r²SCAN+U predicts that orthorhombic CaV4O10 in Pmm2, No. 25 has a m_h* (∥ a) of 3.9 m_0 and a hole effective mass along [010] of 34 m_0.
r²SCAN+rVV10 gives tetragonal PuP2S6 in P4_2/m, No. 84 an in-plane (ab) hole effective mass of 3.2 m_0 and an effective hole mass along the crystallographic c axis of 4.9 m_0.
r²SCAN+U predicts that FeGeF6 in P-1 has a hole effective mass along [010] of 22 m_0.
r2SCAN meta-GGA predicts that CdAlBO4 in I-4 has an in-plane (ab) hole effective mass of 4.3 m_0 and an effective hole mass along the crystallographic c axis of 3.3 m_0.
r2SCAN meta-GGA gives Mg2CdZn2S5 in I-4m2 an in-plane (ab) hole effective mass of 1.3 m_0 and an effective hole mass along the crystallographic c axis of 1.8 m_0.
r²SCAN+rVV10 predicts that monoclinic Rb2Cr2SnSe6 in C2/m, No. 12 has a hole effective mass along [010] of 0.54 m_0 and a m_h* (∥ a) of 0.87 m_0.
r²SCAN+U gives MgGaCrO4 in P4122 an in-plane (ab) hole effective mass of 23 m_0 and an effective hole mass along the crystallographic c axis of 27 m_0.
r²SCAN+rVV10 predicts that monoclinic BiAsO3 in P2_1/m, No. 11 has a m_h* (∥ a) of 0.83 m_0, a hole effective mass along [010] of 3.1 m_0 and an effective hole mass along the ab-plane normal of 6.7 m_0.
r2SCAN meta-GGA predicts that K2CaHgF6 in P21/c has an effective hole mass along the ab-plane normal of 3.3 m_0, a hole effective mass along [010] of 4.3 m_0 and a m_h* (∥ a) of 4.6 m_0.
r2SCAN meta-GGA predicts that CdZnO2 in P-4m2 has an in-plane (ab) hole effective mass of 1.3 m_0 and an effective hole mass along the crystallographic c axis of 1.5 m_0.
r²SCAN+rVV10 gives trigonal CsAgSnCl6 in P312, No. 149 an in-plane (ab) hole effective mass of 16 m_0.
r²SCAN+rVV10 gives monoclinic KHfSe2F in P2_1/m, No. 11 a hole effective mass along [010] of 0.15 m_0, an effective hole mass along the crystallographic c axis of 3.6 m_0 and an effective mass of holes normal to the (100) plane of 43 m_0.
r2SCAN meta-GGA gives rhombohedral Ba2TiTaS6 in R-3m, No. 166 an in-plane (ab) hole effective mass of 1.1 m_0 and an effective hole mass along the crystallographic c axis of 7.1 m_0.
r²SCAN+U gives spiroffite-type Co2Te3O8 an effective mass of holes in a direction inclined at 7° to [101] of 4.9 m_0, an effective mass of holes in a direction inclined at 12° to [10−1] of 7.4 m_0 and a hole effective mass along [010] of 9.7 m_0.
r2SCAN meta-GGA predicts that orthorhombic Sr2Bi2O7 in Imma, No. 74 has an effective hole mass along the crystallographic c axis of 1.4 m_0, a hole effective mass along [010] of 2.5 m_0 and a m_h* (∥ a) of 15 m_0.
r²SCAN+rVV10 gives AgBSe2 in P-1 a hole effective mass m_h* at 9° from [100] of 0.67 m_0, a hole effective mass at 15° from the normal to the ac plane of 2.0 m_0 and an effective hole mass along a direction tilted 25° from the normal to the a–b plane of 4.5 m_0.
r²SCAN+rVV10 predicts that orthorhombic C10H10F6N2Ti in Ibam, No. 72 has a m_h* (∥ a) of 15 m_0.
r²SCAN+rVV10 predicts that orthorhombic Rb2CaCdP2 in Ibam, No. 72 has a m_h* (∥ a) of 0.68 m_0, an effective hole mass along the crystallographic c axis of 2.0 m_0 and a hole effective mass along [010] of 8.2 m_0.
r²SCAN+rVV10 predicts that triclinic KTcBr6Cl in P1, No. 1 has an effective mass of holes in a direction inclined at 18° to [1−10] of 3.2 m_0, an effective mass of holes in a direction inclined at 19° to [10−1] of 4.2 m_0 and an effective mass of holes in a direction inclined at 8° to [111] of 47 m_0.
r2SCAN meta-GGA predicts that trigonal LiCuCdF6 in P-31c, No. 163 has an in-plane (ab) hole effective mass of 6.5 m_0 and an effective hole mass along the crystallographic c axis of 6.1 m_0.
r²SCAN+rVV10 gives trigonal Li2Pd(OH)6 in P-3, No. 147 an in-plane (ab) hole effective mass of 5.3 m_0 and an effective hole mass along the crystallographic c axis of 2.1 m_0.
r2SCAN meta-GGA predicts that Na3PaNp2N6 in C2/m has a hole effective mass along [010] of 4.1 m_0, an effective hole mass along a direction tilted 6° from the normal to the a–b plane of 4.4 m_0 and a hole effective mass m_h* at 6° from [100] of 19 m_0.
r²SCAN+rVV10 gives triclinic C14H13F3O5 in P-1, No. 2 a hole effective mass m_h* at 10° from [100] of 8.2 m_0 and a hole mass m_h at 18° off the b-axis of 17 m_0.
r2SCAN meta-GGA predicts that CsHgF4 in C2/c has a hole effective mass m_h* at 5° from [100] of 14 m_0 and a hole effective mass along [010] of 48 m_0.
r²SCAN+rVV10 predicts that monoclinic TbBiI6 in C2, No. 5 has an effective hole mass along a direction tilted 7° from the normal to the b–c plane of 1.1 m_0, a hole effective mass at 7° from the c axis of 1.8 m_0 and a hole effective mass along [010] of 2.4 m_0.
r²SCAN+rVV10 predicts that orthorhombic Sr3PbS4 in Pmmm, No. 47 has a hole effective mass along [010] of 0.22 m_0, an effective hole mass along the crystallographic c axis of 0.91 m_0 and a m_h* (∥ a) of 1.3 m_0.
r2SCAN meta-GGA gives monoclinic Sr2YPuO6 in P2_1/c, No. 14 an effective hole mass along the crystallographic c axis of 3.7 m_0 and a hole effective mass along [010] of 5.7 m_0.
r²SCAN+rVV10 predicts that monoclinic RbYGeS4 in P2_1/m, No. 11 has a hole effective mass along [010] of 0.39 m_0, a hole effective mass m_h* at 6° from [100] of 6.1 m_0 and an effective hole mass along a direction tilted 6° from the normal to the a–b plane of 10 m_0.
r2SCAN meta-GGA gives rhombohedral NaNbF6 in R-3, No. 148 an in-plane (ab) hole effective mass of 14 m_0 and an effective hole mass along the crystallographic c axis of 14 m_0.
r2SCAN meta-GGA predicts that orthorhombic Ba4AlIr2O10 in Cmc2_1, No. 36 has a m_h* (∥ a) of 1.9 m_0, an effective hole mass along the crystallographic c axis of 4.5 m_0 and a hole effective mass along [010] of 6.8 m_0.
r²SCAN+rVV10 gives NaLi2SbCl8 in P-1 an effective mass of holes in a direction inclined at 14° to [011] of 4.4 m_0, an effective mass of holes in a direction inclined at 12° to [01−1] of 13 m_0 and an effective hole mass along a direction tilted 6° from the normal to the b–c plane of 24 m_0.
r²SCAN+rVV10 predicts that monoclinic RbAgLaCl5 in C2/c, No. 15 has an effective hole mass along a direction tilted 3° from the normal to the b–c plane of 4.8 m_0, a hole effective mass along [010] of 9.6 m_0 and a hole effective mass at 3° from the c axis of 11 m_0.